First-principles data

Crystal & Case & Theory & Remark & Energy difference ΔE with respect to O at the surface adsorption site [eV] \\
\hline
O absorbed interstitially beneath the Si-terminated (10-11) surface of hexagonal MoSi2 & weakest-bound O at 9.8 atoms/nm² (7/cell), most stable site at 2.15–4.3 Å depth, others still adsorbed & BEEF-vdW on rescaled rev-vdW-DF2 geometries & the same calculation in rev-vdW-DF2 missed its lab check on pure metals; the layer reconstructs the surface, and other reconstructions may be lower & 3.62 \\
O occupying an interstitial site under the (131) surface of TiSi2 in the C54 structure with mixed Si/Ti termination & axes a < b < c, the most weakly bound atom of an adsorbed layer of 9.5 O atoms/nm² (7 per cell), with the others left on the surface, most stable site 2.15 to 4.3 Å deep & RPBE on rescaled rev-vdW-DF2 geometries & the same calculation in rev-vdW-DF2 missed its lab check on pure metals & 2.32 \\
interstitial oxygen just below the Co/Si-terminated (100) surface of CoSi & most favorable subsurface site in the top 2.15 Å for the most weakly adsorbed atom at a coverage of 5.1 O atoms per nm² (4 per supercell), the rest left on the surface & r2SCAN+rVV10 on rescaled rev-vdW-DF2 geometries & the same calculation in rev-vdW-DF2 missed its lab check on pure metals; the slab may have a lower magnetic state & 1.68 \\